DFT results

Q: What does HSEsol give for La2 Sb1 Se1 (112̄0) (R3̄m) (11.1 Å thin film)?
A: The electron work function is 2.91 eV.

Q: What does r2SCAN give for the (110) surface of ZrNb3C2N2 (P4/mmm) (8.9 Å film)?
A: The average nearest-neighbor distance ⟨dNN⟩ is 2.155 Å, the slab thickness between the outermost nuclei is 6.914 Å and the minimum distance between any two atoms is 2.058 Å.

Q: What does SevenNet-l3i5 (machine-learned potential) give for vanadium substituting for Cr in Cr4 Hf1 Nb1 (F4̄3m) (1 out of 16)?
A: The energy of substitution is -0.10 eV.

Q: What does r2SCAN give for Cl1 Cs1 F2 (C2/m)?
A: The electron band mass is 1.58 m_0.